compound & symmetry & case & functional & result & measured \\
\hline
Hg3Sn2Se2Te3 & R3m & - & r²SCAN & crystallographic density D_x 8.241 g cm⁻³; average nearest-neighbour interatomic distance 2.964 Å; unit cell dimension a 4.294 Å; cell length c 52.24 Å; mean first-shell distance ⟨R⟩ for the Hg site 3.002 Å & - \\
zircon VLuO4 & - & uniaxial [001] strain of +1.2% & r²SCAN & calculated E_g (direct) 3.288 eV & unstrained VLuO4 (I41/amd): band gap = 3.8 eV (single crystal) \\